{"compound": "Cu2EuGe2", "space_group": "#139", "method": "r2SCAN", "mean Bader charge on europium atoms [e]": 1.37, "mean Bader charge on copper atoms [e]": -0.14, "mean Bader charge on germanium atoms [e]": -0.55}
{"compound": "C14H14Cu2I2N4", "space_group": "C2/c", "method": "r²SCAN+rVV10", "effective mass of holes in the b direction [mₑ]": 39}